Calculated properties

- Ni₅Sc₃La₂ in #129: r²SCAN volume 19 A^3/atom
- Ga₂CoCr₅ in #123: r²SCAN magnetization M 0.4 μB per atom
- Sb₂SiTe₅ in #2: r²SCAN+rVV10 volume 33 A^3/atom
- ReMgN₃ in #4: r²SCAN ρ 4.75 g/cm3, cohesive energy E_c 5.07 eV/atom
- low-temperature phase MnBi in P63/mmc: r²SCAN magnetization M 2.0 μB per atom; vs observed: saturation moment per atom = 1.92 μB (NiAs type, low-temperature phase)
- RuNaO₃ in #167: r²SCAN largest local moment 1.29 μ_B, saturation magnetization 0.00 T, FM stabilisation energy against the most favourable competing order -171 meV per magnetic atom
- Sb₂Se₂S in #164: r²SCAN+rVV10 bulk elastic modulus 36 GPa
- NbP in P63/mmc: r²SCAN+rVV10 ρ 6.40 g/cm3, cohesive energy E_c 5.91 eV/atom, density of states at the Fermi level 0.633 per eV per atom; vs observed: NbP (tetragonal, I41md): density = 6.5 g/cm³ (298 K)
- Zn₃Ag₂SiAs₄ in #1: r²SCAN+rVV10 magnetization M 0.0 μB per atom
- ZrNbN3 in R3c: r²SCAN magnetization M 0.0 μB per atom
- Mn₃SiSe₅ in #17: r²SCAN+rVV10 ρ 4.37 g/cm3, energy relative to the most stable decomposition products 20 meV/atom, cohesive energy E_c 3.96 eV/atom
- Ni₂CuO₃ in #15: r²SCAN+U E(lowest non-altermagnetic order) − E(lowest altermagnetic order) -2.0 meV per magnetic atom